DFT results

| compound | system | method | remark | result |
|---|---|---|---|---|
| isolated neutral Y–Tc atom pair | lowest electronic state found, relative to the separate atoms | scalar-relativistic MP2 | not checked against measurements | interatomic potential at 0.4 Å 4887.6 eV; interatomic potential at 0.45 Å 3442.9 eV; interatomic potential at 0.5 Å 2463.7 eV; interatomic potential at 0.7 Å 820.6 eV; interatomic potential at 0.8 Å 502.9 eV; interatomic potential at 0.9 Å 304.9 eV |
| isolated neutral As–Lu atom pair | lowest electronic state found, relative to the separate atoms | scalar-relativistic ωB97M-V | not checked against measurements | interatomic potential at 1.4 Å 30.75 eV; interatomic potential at 1.5 Å 19.78 eV; interatomic potential at 1.6 Å 12.45 eV; interatomic potential at 1.8 Å 3.804 eV; interatomic potential at 2 Å -0.276 eV; interatomic potential at 2.2 Å -1.887 eV |
| isolated neutral Cs–Pt atom pair | lowest electronic state found, relative to the separate atoms | scalar-relativistic MP2 | not checked against measurements; lacks spin-orbit coupling, which matters here | interatomic potential at 2 Å -0.244 eV; interatomic potential at 2.2 Å -2.331 eV; interatomic potential at 2.4 Å -2.890 eV |
| isolated neutral Ne–In atom pair | lowest electronic state found, relative to the separate atoms | scalar-relativistic CCSD(T) | not checked against measurements | interatomic potential at 0.2 Å 9003.2 eV; interatomic potential at 0.25 Å 5537.8 eV; interatomic potential at 0.3 Å 3639.2 eV; interatomic potential at 0.35 Å 2533.6 eV; interatomic potential at 0.4 Å 1825.7 eV; interatomic potential at 0.45 Å 1327.0 eV |